PBEsol run on ScMgLa2 (space group Pmm2) finished: ΔHf = 0.04 eV atom⁻¹
LDA run on MgGa2SnAs4 (space group #121) (remark: doubtful: it includes the strain energy of another functional's geometry) finished: ΔHf = -0.29 eV atom⁻¹
optB88-vdW run on In4AlAs4Sb (space group #160) finished: ΔHf = -0.24 eV atom⁻¹
rev-vdW-DF2 run on LaGa3 (space group Pmmn) (remark: doubtful: it includes the strain energy of another functional's geometry) finished: ΔHf = -0.55 eV atom⁻¹
MS-PBEl run on V3B4 (space group #71) finished: ΔHf = -0.82 eV atom⁻¹; vs expt.: formation enthalpy = -486.6 kJ/mol (298 K)
PBEsol run on V2SiSb3 (space group #115) finished: ΔHf = -0.08 eV atom⁻¹
SCAN run on PdCu4Bi (space group #216) finished: ΔHf = 0.07 eV atom⁻¹
HSE06 run on Cu2PdZn3 (space group P4/mmm) finished: ΔHf = -0.31 eV atom⁻¹